Simulation summary

We ran r2SCAN+rVV10 on the band of the Si-O stretch of OH bonded to Si (mixed with the bend of OH bonded to Si; motion of the slab's own bonds; the higher in wavenumber of 2 such; one mode per cell) at the reacting site after the step O-H* + SiCl4 → O-SiCl3* + HCl on amorphous SiO2 with a surface OH density of 4.1 nm⁻² (1.5 nm² cell) (remark: one small patch, and a learned potential made the glass; the product may have lower forms; less sure, as it couples to atoms that were held) and found that its relative weight of the specified vibration in the band is 45 %.